| Compound | Symmetry | Method | Result |
|---|---|---|---|
| C13H11BrO2 | P21 | r²SCAN+rVV10 shifted to the HSE06 gap | calculated optical absorption onset relative to Eg 0.12 eV; direct absorption edge (α = 10 μm⁻¹) 2.98 eV; α_direct at λ = 589 nm 0.00 per μm; maximum theoretical PV efficiency for a 0.5-micrometer-thick absorber (direct absorption only) 3.3 % |
| monoclinic Fe₂Pt₂Cu₃ | #12 | r2SCAN meta-GGA | average QTAIM atomic volume of Fe 10.5 Å³; average QTAIM atomic volume of Pt 18.2 Å³; average QTAIM atomic volume of Cu 11.1 Å³ |
| AcNpN2F | P4/nmm | r2SCAN meta-GGA | E_f -2.33 eV atom⁻¹ |
| monoclinic Ca₂Ru₂Si₂B | #12 | r2SCAN meta-GGA | average interband ε₂ between 800 and 2500 nm 19 |